According to DFT-HSE06, substitutional Si on the Pt site (Si_Pt) in Ti₃Pt intermetallic (Pm-3n) (substitution level 1/8) has a density of states within about 0.4 eV of the Fermi level of 0.759 states/eV per atom.

According to DFT-r2SCAN, substitutional Li on the Co site (Li_Co) (6-fold site) in titanium cobalt germanide (Ti₄Co₇Ge₆) (Im-3m) (substitution level 1/14) has a density of states within about 0.4 eV of the Fermi level of 0.771 states/eV per atom.